Simulation summary

[r²SCAN+rVV10 shifted to the HSE06 gap] RbAg2TeBr8 in P-1: n∞ = 3.58, electronic dielectric constant = 12.8, n(589 nm) = 2.36, Δn(λ → ∞) = 2.646, double refraction for 589 nm light = 0.846, optical absorption edge at 1 μm⁻¹ (direct transitions only) = 0.52 eV